{"formula": "Pb5S3Se2", "sg": "R-3m", "xc": "SevenNet-l3i5 (machine-learned potential)", "bulk modulus B [GPa]": 50}
{"formula": "Ir8PdPt", "sg": "P4/m", "xc": "PET-OMat-S (machine-learned potential)", "polycrystalline transverse sound velocity [km/s]": 2.798, "Debye temperature derived from elastic moduli [K]": 378.8}
{"formula": "IrCsS2", "sg": "P-3m1", "xc": "r2SCAN+D3(BJ)-ATM", "cell volume per atom [Å³ per atom]": 22.5}
{"formula": "NbRbSe3", "sg": "Cmc21", "xc": "PET-OMat-S (machine-learned potential)", "remark": "without LO-TO splitting", "top zone-centre optical mode [1/cm]": 322}